ordered MoS0.5SeTe0.5 [Pm, #6] was studied in r2SCAN+D3(BJ), where its m_h* (harmonic average over directions) equals 1.027 m_0. ordered In1.5Al0.5O3 [R3, #146] (under +1.8% shear between [1-100] and [0001]) was studied in PBE (remark: doubtful), where its m_h* (harmonic average over directions) equals 1.691 m_0. Within PBE, silver carbonate [C2/m, #12] (at 2.5 gigapascals) (remark: doubtful) is found to have a m_h* (harmonic average over directions) of 1.453 m_0. Al4TeSeS2 [P3m1] was studied in PBE+D3(BJ), where its m_h* (harmonic average over directions) equals 0.302 m_0, its Hill-averaged shear modulus G_H equals 19.30 GPa, its VRH Young's modulus equals 47.92 GPa, its C11 equals 95.59 GPa and its C12 equals 25.41 GPa. Within TPSS, ordered Ba0.5Ca0.5ZrO3 [Amm2, #38] (remark: doubtful) is found to have a m_h* (harmonic average over directions) of 1.805 m_0. lanthanum hafnium oxide (La4Hf3O12) [R-3, #148] was studied in TPSS, where its m_h* (harmonic average over directions) equals 1.173 m_0. TlReS4 [I41/amd] (at 3 GPa) was studied in WC, where its m_h* (harmonic average over directions) equals 0.527 m_0. ordered Sc0.5In0.5N [R-3m, #166] was studied in LDA, where its m_h* (harmonic average over directions) equals 0.411 m_0. SnSi5C6 [P31m, #157] was studied in LDA, where its m_h* (harmonic average over directions) equals 0.664 m_0. paraelectric antimony sulfoiodide [Pnma, #62] (uniaxially strained by +1.2% along [010]) was studied in r2SCAN+D3(BJ) (remark: doubtful), where its m_h* (harmonic average over directions) equals 0.575 m_0. Within PBE+D3(BJ), gallium aluminum selenide (GaAlSe3) [Cm, #8] (remark: doubtful) is found to have a m_h* (harmonic average over directions) of 0.787 m_0. Within GLLB-SC, 2H-tin disulfide [P-3m1, #164] ((0001) plane strained biaxially by -0.8%) is found to have a m_h* (harmonic average over directions) of 1.018 m_0. Within PBE, pre-perovskite lead titanate [I4/m, #87] ((001) plane strained biaxially by +0.75%) is found to have a m_h* (harmonic average over directions) of 1.225 m_0, an energy relative to the unstrained structure of 0.197 meV per atom and an average in-plane stress (tensile positive) of 0.553 GPa. defect chalcopyrite mercury gallium selenide [I-4, #82] ((001) plane strained biaxially by -1%) was studied in r2SCAN, where its m_h* (harmonic average over directions) equals 0.289 m_0, its energy relative to the unstrained structure equals 0.794 meV per atom and its average in-plane stress (tensile positive) equals -0.439 GPa. Within LDA, ordered In0.625Ga0.375Te0.375Se0.625 [Cm, #8] (uniaxially strained by -2% along [010]) (remark: doubtful: the gap is so narrow that the bands may be inverted) is found to have a m_h* (harmonic average over directions) of 0.083 m_0. Within r2SCAN, Li2TaNbO6 [P4/m] is found to have a m_h* (harmonic average over directions) of 1.746 m_0. Within r2SCAN, RbScHf2O6 [Amm2] is found to have a m_h* (harmonic average over directions) of 1.774 m_0. MgAl2ZrO6 [P4/mmm] was studied in SCAN, where its m_h* (harmonic average over directions) equals 1.748 m_0. Within PBE+U, layered MnLi2O3 [C2/m, #12] (uniaxially strained by -0.8% along [010]) (remark: doubtful) is found to have a m_h* (harmonic average over directions) of 1.953 m_0. ordered Sc0.5Ga0.5N [P3m1, #156] (using the InGaN2 cell parameters) was studied in PBEsol (remark: doubtful), where its m_h* (harmonic average over directions) equals 0.871 m_0. cesium sodium yttrium chloride [Fm-3m, #225] (using the Cs2NaLaCl6 cell parameters) was studied in optB88-vdW (remark: doubtful), where its m_h* (harmonic average over directions) equals 1.971 m_0. tantalum nitride [I4_1md, #109] ((001) plane strained biaxially by -1%) was studied in PBEsol, where its m_h* (harmonic average over directions) equals 0.172 m_0, its energy relative to the unstrained structure equals 5.988 meV per atom and its average in-plane stress (tensile positive) equals -9.120 GPa. Within r2SCAN+rVV10, a sheet of Ge2SeTe (+1% biaxial strain in its plane) is found to have a m_h* (harmonic average over directions) of 0.178 m_0, an energy relative to the unstrained structure of 1.400 meV per atom and an average in-plane stress (tensile positive) of 1.141 N/m. Within optB88-vdW, WMoTe4 [P-6m2] (-0.75% biaxial strain in the (0001) plane) (remark: doubtful) is found to have a m_h* (harmonic average over directions) of 0.600 m_0. Within r2SCAN+D3(BJ), demicheleite-(I) (bismuth sulfoiodide) (uniaxially strained by -4.5% along [100]) (remark: doubtful) is found to have a m_h* (harmonic average over directions) of 1.682 m_0. Within LDA, Ge4SSe3 [Pmc21] is found to have a m_h* (harmonic average over directions) of 0.348 m_0. cinnabar (HgS) [P3221] was studied in r2SCAN (remark: doubtful), where its m_h* (harmonic average over directions) equals 1.017 m_0. Experimentally, unstrained ZnS (zincblende, F-43m) has a hole mass of 0.59 m_e (300 K). Within PBEsol, zinc-blende ZnS ((001) plane strained biaxially by +0.8%) is found to have a m_h* (harmonic average over directions) of 0.353 m_0, an energy relative to the unstrained structure of 0.606 meV per atom and an average in-plane stress (tensile positive) of 0.732 GPa. Within PBE, a sheet of GeSSe (on the lattice of SnSSe) is found to have a m_h* (harmonic average over directions) of 0.447 m_0. Al2NP [P-4m2] (on the lattice of Ga2NP) was studied in PBE, where its m_h* (harmonic average over directions) equals 0.488 m_0, its Hill-averaged shear modulus G_H equals 63.44 GPa, its VRH Young's modulus equals 155.9 GPa, its C11 equals 196.8 GPa and its C12 equals 36.95 GPa. ordered BaZr0.5Ti0.5O3 [P4/mmm, #123] was studied in PBEsol (remark: doubtful), where its m_h* (harmonic average over directions) equals 1.276 m_0. Within PBEsol+D3(BJ), Ga5InP3As3 [Cm, #8] ((001) plane strained biaxially by -2.25%) is found to have a m_h* (harmonic average over directions) of 0.174 m_0.